{"compound": "IrSc₃Zn", "space_group": "Cmcm", "method": "r²SCAN", "bare plasma frequency ωpl [eV]": 2.41, "Fermi velocity vF (rms) [×10⁵ m/s]": 3.22, "interconnect figure of merit ρλ [×10⁻¹⁶ Ω m²]": 29.5, "lowest plasma frequency ωp [eV]": 1.60, "largest principal plasma frequency [eV]": 2.91, "figure of merit ρλ along the optimal transport axis [×10⁻¹⁶ Ω m²]": 21.0}
{"compound": "Ca₂Ge₃Pt", "space_group": "Fmmm", "method": "r²SCAN", "partial DOS of Ca 3d states at EF per eV and Ca atom": 0.25, "partial DOS of Pt 5d states at EF per eV and Pt atom": 0.23, "partial DOS of Ge 4s states at EF per eV and Ge atom": 0.008, "partial DOS of Ge 4p states at EF per eV and Ge atom": 0.36}
{"compound": "Co₂LaY₂", "space_group": "C2/c", "method": "r²SCAN", "paramagnetic Curie temperature θp [K]": 333}
{"compound": "MnHC₂O₃", "space_group": "P2₁/c", "method": "r²SCAN", "H quadrupolar coupling magnitude [MHz]": 0.270, "highest NQR transition frequency for H [MHz]": 0.203}